Simulation summary

[r2SCAN] BaCaMg2P2F2(001) surface (space group #129) (remark: may be polar): surface energy = 0.93 J m⁻²
[r2SCAN] Ti4TaMo(001) surface (space group #12): surface energy = 2.28 J m⁻²
[r²SCAN+rVV10] Hf4SnC3 (space group P63/mmc), (10-12) surface: surface energy = 2.52 J m⁻²
[r2SCAN] half-Heusler HfNiSn(210) surface (space group #216), spin-paired calculation (remark: may be polar): surface energy = 2.21 J m⁻²